Computed values

DFT-r2SCAN run on In3Se2 in R-3m finished: plasma energy = 3.6 eV, root mean square Fermi speed = 0.77 ×10⁶ m/s, states of both spins at Fermi level = 0.23 per eV per atom, electron phonon coupling lambda = 0.48, transport electron phonon coupling = 0.48, phonon energy below which half of the transport coupling lies = 9.8 meV
PBEsol + spin-orbit coupling run on SrMg2Au in Cmcm finished: plasma energy = 3.7 eV, root mean square Fermi speed = 0.48 ×10⁶ m/s, coupling weighted logarithmic mean phonon energy = 12 meV, coupling weighted root mean square phonon energy = 16 meV, lambda times mean square phonon energy = 79 meV², phonon energy below which half of lambda lies = 13 meV
DFT-r2SCAN run on LaPdGa in Pnma finished: plasma energy = 2.7 eV, root mean square Fermi speed = 0.36 ×10⁶ m/s, states of both spins at Fermi level = 0.49 per eV per atom, electron phonon coupling lambda = 0.59, transport electron phonon coupling = 0.55, phonon energy below which half of the transport coupling lies = 8.8 meV
PBEsol + spin-orbit coupling run on Mg2AgAu4Zn in P4/mmm finished: plasma energy (a) = 7.9 eV, plasma energy (c) = 7.5 eV
DFT-r2SCAN run on V4GaC3 in P63/mmc finished: plasma energy = 2.6 eV, root mean square Fermi speed = 0.27 ×10⁶ m/s, states of both spins at Fermi level = 0.38 per eV per atom, electron phonon coupling lambda = 0.22, transport electron phonon coupling = 0.24, phonon energy below which half of the transport coupling lies = 34 meV
PBEsol + spin-orbit coupling run on BaPtP in P213 finished: plasma energy = 1.6 eV, root mean square Fermi speed = 0.24 ×10⁶ m/s, states of both spins at Fermi level = 0.36 per eV per atom, electron phonon coupling lambda = 0.36, transport electron phonon coupling = 0.36, phonon energy below which half of the transport coupling lies = 13 meV
DFT-r2SCAN run on La3V2N6 in I4/mmm finished: plasma energy = 2.6 eV, root mean square Fermi speed = 0.33 ×10⁶ m/s, coupling weighted logarithmic mean phonon energy = 29 meV, coupling weighted root mean square phonon energy = 40 meV, lambda times mean square phonon energy = 810 meV², phonon energy below which half of lambda lies = 32 meV
DFT-r2SCAN run on CaZrNi2As2 in P63/mmc finished: plasma energy = 3.4 eV, root mean square Fermi speed = 0.45 ×10⁶ m/s, states of both spins at Fermi level = 0.37 per eV per atom, electron phonon coupling lambda = 0.40, transport electron phonon coupling = 0.38, phonon energy below which half of the transport coupling lies = 12 meV
PBEsol + spin-orbit coupling run on MgRhIr2 in Imm2 finished: plasma energy = 5.1 eV, root mean square Fermi speed = 0.53 ×10⁶ m/s, coupling weighted logarithmic mean phonon energy = 18 meV, coupling weighted root mean square phonon energy = 19 meV, lambda times mean square phonon energy = 93 meV², phonon energy below which half of lambda lies = 17 meV
PBEsol + spin-orbit coupling run on YPt2In in P63/mmc finished: plasma energy (a) = 4.6 eV, plasma energy (c) = 3.8 eV
DFT-r2SCAN run on Y2AgAu3Al4 in P-4m2 finished: plasma energy = 5.4 eV, root mean square Fermi speed = 0.72 ×10⁶ m/s, states of both spins at Fermi level = 0.42 per eV per atom, electron phonon coupling lambda = 0.40, transport electron phonon coupling = 0.43, phonon energy below which half of the transport coupling lies = 12 meV
DFT-r2SCAN run on Sr2PdAu3Al4 in P-4m2 finished: plasma energy (a) = 5.3 eV, plasma energy (c) = 3.6 eV
DFT-r2SCAN run on ScZrBi in P4/nmm finished: plasma energy = 3.3 eV, root mean square Fermi speed = 0.34 ×10⁶ m/s, states of both spins at Fermi level = 0.86 per eV per atom, electron phonon coupling lambda = 0.46, transport electron phonon coupling = 0.48, phonon energy below which half of the transport coupling lies = 18 meV
DFT-r2SCAN run on Mg3Rh4Si in I4/mmm finished: plasma energy = 5.9 eV, root mean square Fermi speed = 0.76 ×10⁶ m/s, states of both spins at Fermi level = 0.32 per eV per atom, electron phonon coupling lambda = 0.15, transport electron phonon coupling = 0.15, phonon energy below which half of the transport coupling lies = 18 meV
PBEsol + spin-orbit coupling run on LuAgSn in P-62m finished: plasma energy (a) = 1.6 eV, plasma energy (c) = 2.6 eV
DFT-r2SCAN run on LaRhAs in I41md finished: plasma energy = 3.0 eV, root mean square Fermi speed = 0.40 ×10⁶ m/s, states of both spins at Fermi level = 0.48 per eV per atom, electron phonon coupling lambda = 0.60, transport electron phonon coupling = 0.65, phonon energy below which half of the transport coupling lies = 11 meV
DFT-r2SCAN run on YHfPd4Al2 in P-6m2 finished: plasma energy (a) = 5.3 eV, plasma energy (c) = 3.3 eV
DFT-r2SCAN run on Ru2Al3 in I4/mmm finished: plasma energy = 4.4 eV, root mean square Fermi speed = 0.66 ×10⁶ m/s, states of both spins at Fermi level = 0.23 per eV per atom, electron phonon coupling lambda = 0.17, transport electron phonon coupling = 0.16, phonon energy below which half of the transport coupling lies = 22 meV
DFT-r2SCAN run on Ba3Nb2O7 in I4/mmm finished: plasma energy = 3.3 eV, root mean square Fermi speed = 0.53 ×10⁶ m/s, states of both spins at Fermi level = 0.22 per eV per atom, electron phonon coupling lambda = 0.20, transport electron phonon coupling = 0.25, phonon energy below which half of the transport coupling lies = 42 meV
DFT-r2SCAN run on YRu4Sn6 in I-42m finished: plasma energy = 1.5 eV, root mean square Fermi speed = 0.17 ×10⁶ m/s, states of both spins at Fermi level = 0.65 per eV per atom, electron phonon coupling lambda = 0.47, transport electron phonon coupling = 0.49, phonon energy below which half of the transport coupling lies = 13 meV
DFT-r2SCAN run on Y3Ni2Ge3 in Cmcm finished: plasma energy (a) = 3.2 eV, plasma energy (b) = 2.5 eV, plasma energy (c) = 2.1 eV
DFT-r2SCAN run on TmPdSn in P-62m finished: plasma energy (a) = 2.5 eV, plasma energy (c) = 4.5 eV
DFT-r2SCAN run on ordered Hf0.5Zr0.5C in R-3m finished: plasma energy = 3.4 eV, root mean square Fermi speed = 0.69 ×10⁶ m/s, states of both spins at Fermi level = 0.12 per eV per atom, electron phonon coupling lambda = 0.19, transport electron phonon coupling = 0.22, phonon energy below which half of the transport coupling lies = 56 meV
DFT-r2SCAN run on YAl2Si2 in P-3m1 finished: plasma energy = 4.7 eV, root mean square Fermi speed = 0.75 ×10⁶ m/s, coupling weighted logarithmic mean phonon energy = 21 meV, coupling weighted root mean square phonon energy = 28 meV, lambda times mean square phonon energy = 220 meV², phonon energy below which half of lambda lies = 21 meV
DFT-r2SCAN run on YRhAl in Pnma finished: plasma energy = 3.7 eV, root mean square Fermi speed = 0.41 ×10⁶ m/s, coupling weighted logarithmic mean phonon energy = 13 meV, coupling weighted root mean square phonon energy = 17 meV, lambda times mean square phonon energy = 160 meV², phonon energy below which half of lambda lies = 13 meV
PBEsol + spin-orbit coupling run on TaPt3 in Pmmn finished: plasma energy (a) = 3.6 eV, plasma energy (b) = 3.4 eV, plasma energy (c) = 2.2 eV
DFT-r2SCAN run on Mg2Ga5 in I4/mmm finished: plasma energy = 4.9 eV, root mean square Fermi speed = 0.90 ×10⁶ m/s, states of both spins at Fermi level = 0.21 per eV per atom, electron phonon coupling lambda = 0.38, transport electron phonon coupling = 0.36, phonon energy below which half of the transport coupling lies = 15 meV
PBEsol + spin-orbit coupling run on YScPt2Ga2 in P-3m1 finished: plasma energy (a) = 4.5 eV, plasma energy (c) = 5.2 eV
DFT-r2SCAN run on LaPdP in P63/mmc finished: plasma energy = 1.7 eV, root mean square Fermi speed = 0.40 ×10⁶ m/s, coupling weighted logarithmic mean phonon energy = 15 meV, coupling weighted root mean square phonon energy = 19 meV, lambda times mean square phonon energy = 56 meV², phonon energy below which half of lambda lies = 18 meV
DFT-r2SCAN run on L12 TaRh3 in Pm-3m finished: plasma energy = 5.6 eV, root mean square Fermi speed = 0.62 ×10⁶ m/s, coupling weighted logarithmic mean phonon energy = 21 meV, coupling weighted root mean square phonon energy = 22 meV, lambda times mean square phonon energy = 110 meV², phonon energy below which half of lambda lies = 22 meV
DFT-r2SCAN run on DyPtSi in Pnma finished: plasma energy = 4.2 eV, root mean square Fermi speed = 0.55 ×10⁶ m/s, states of both spins at Fermi level = 0.41 per eV per atom, electron phonon coupling lambda = 0.52, transport electron phonon coupling = 0.53, phonon energy below which half of the transport coupling lies = 12 meV
DFT-r2SCAN run on La5BiTe4 in I4/mmm finished: plasma energy = 4.2 eV, root mean square Fermi speed = 0.63 ×10⁶ m/s, states of both spins at Fermi level = 0.59 per eV per atom, electron phonon coupling lambda = 0.36, transport electron phonon coupling = 0.46, phonon energy below which half of the transport coupling lies = 9.2 meV